- rhombohedral EuCdC2O6 [R-3]: r²SCAN (remark: the magnetic order is undecided) largest atomic moment 6.75 μB, magnetisation 0.64 T, size of the spin polarisation at Fermi level 73 %, lead of parallel spins over the best other order -1 meV per magnetic atom
- orthorhombic dicalcium manganate (Ca2MnO4) [Cmce]: r²SCAN largest atomic moment 2.38 μB, magnetisation 0.00 T, lead of parallel spins over the best other order -48 meV per magnetic atom [observed: Ca2MnO4 (K2NiF4 type): ordered moment = 2 μB (for Mn, neutron diffraction)]
- FeSiO4 [I-4]: r²SCAN+U largest atomic moment 3.17 μB, magnetisation 0.00 T, lead of parallel spins over the best other order -8 meV per magnetic atom
- triclinic Fe3LiO5 [P1]: r²SCAN largest atomic moment 3.49 μB, magnetisation 0.00 T, lead of parallel spins over the best other order -456 meV per magnetic atom
- orthorhombic FeK2O3 [Cmcm]: r²SCAN (remark: the magnetic order is undecided) largest atomic moment 2.88 μB, magnetisation 0.00 T, lead of parallel spins over the best other order -1 meV per magnetic atom
- CmPt [Cmcm]: r²SCAN largest atomic moment 6.80 μB, magnetisation 0.00 T, size of the spin polarisation at Fermi level 0.0 %, lead of parallel spins over the best other order -10 meV per magnetic atom
- tetragonal Zn3Mn [P4/mmm]: GGA-PBE largest atomic moment 2.92 μB, magnetisation 0.00 T, size of the spin polarisation at Fermi level 0.0 %, lead of parallel spins over the best other order -54 meV per magnetic atom [observed: Zn3Mn (α): ordered moment = 2.5 μB (for Mn, neutron diffraction)]
- Cr2NF3 [Imm2]: r²SCAN+U largest atomic moment 2.70 μB, magnetisation 0.93 T, size of the spin polarisation at Fermi level 100 %, lead of parallel spins over the best other order 19 meV per magnetic atom
- orthorhombic CrAgK2Te2 [Pccm]: r²SCAN largest atomic moment 4.09 μB, magnetisation 0.00 T, lead of parallel spins over the best other order -149 meV per magnetic atom
- CeLuO3 [Pnma]: r²SCAN+U (remark: the magnetic order is undecided) largest atomic moment 0.94 μB, magnetisation 0.16 T, lead of parallel spins over the best other order 0.0 meV per magnetic atom
- orthorhombic CrMgSiO4 [Imma]: r²SCAN+rVV10 largest atomic moment 3.02 μB, magnetisation 0.00 T, lead of parallel spins over the best other order -155 meV per magnetic atom
- bcc iron [Im-3m]: GGA-PBE largest atomic moment 2.22 μB, magnetisation 2.23 T, size of the spin polarisation at Fermi level 50 %, lead of parallel spins over the best other order 80 meV per magnetic atom [observed: ordered moment = 2.18 μB (for Fe, spin moment, 3d plus 4s, neutron diffraction), saturation magnetisation = 2.15 T (0.01% C)]
- alpha-manganese arsenide: r²SCAN largest atomic moment 3.73 μB, magnetisation 1.23 T, size of the spin polarisation at Fermi level 7 %, lead of parallel spins over the best other order 58 meV per magnetic atom [observed: ordered moment = 3.5 μB (NiAs type, powder, for Mn, 130 K, magnetic form factor extrapolated to zero scattering vector, neutron diffraction), saturation magnetisation = 0.842 T (hexagonal)]
- hexagonal Nb3NiS6 [P6322]: GGA-PBE largest atomic moment 0.88 μB, magnetisation 0.00 T, size of the spin polarisation at Fermi level 0.0 %, lead of parallel spins over the best other order -10 meV per magnetic atom
- trigonal InNiKF6 [P-31c]: r²SCAN+U (remark: the magnetic order is undecided) largest atomic moment 1.75 μB, magnetisation 0.16 T, lead of parallel spins over the best other order 0.0 meV per magnetic atom
- monoclinic Ni2Mg3Cu2O8 [C2/m]: r²SCAN largest atomic moment 1.65 μB, magnetisation 0.00 T, size of the spin polarisation at Fermi level 0.0 %, lead of parallel spins over the best other order -16 meV per magnetic atom
- Tm5CuTl2 [I4/mcm]: r²SCAN (remark: 4f moments left out; the magnetic order is undecided) largest atomic moment 0.07 μB, magnetisation 0.06 T, size of the spin polarisation at Fermi level 37 %, lead of parallel spins over the best other order 3 meV per magnetic atom
- ScFe6Ga6 [P6/mmm]: r²SCAN (remark: the magnetic order is undecided) largest atomic moment 2.44 μB, magnetisation 0.00 T, size of the spin polarisation at Fermi level 0.0 %, lead of parallel spins over the best other order -1.1 meV per magnetic atom
- triclinic Mo3Ni2K8O16 [P1]: r²SCAN+U (remark: the magnetic order is undecided) largest atomic moment 0.83 μB, magnetisation 0.04 T, lead of parallel spins over the best other order 0.0 meV per magnetic atom
- orthorhombic FeNaSe2 [Pna21]: r²SCAN+rVV10 largest atomic moment 3.46 μB, magnetisation 0.00 T, lead of parallel spins over the best other order -436.6 meV per magnetic atom
- tetragonal Fe2YSrO5 [P4/mmm]: r²SCAN largest atomic moment 3.53 μB, magnetisation 0.00 T, lead of parallel spins over the best other order -189 meV per magnetic atom
- LaCo8BeSi4 [I4/mcm]: r²SCAN largest atomic moment 1.56 μB, magnetisation 0.57 T, size of the spin polarisation at Fermi level 16 %, lead of parallel spins over the best other order 5.3 meV per magnetic atom
- tetragonal CoSc2 [I4/mcm]: r²SCAN largest atomic moment 0.87 μB, magnetisation 0.00 T, size of the spin polarisation at Fermi level 0.0 %
- AgMnSeI [Cc]: r²SCAN largest atomic moment 4.23 μB, magnetisation 0.00 T, lead of parallel spins over the best other order -65 meV per magnetic atom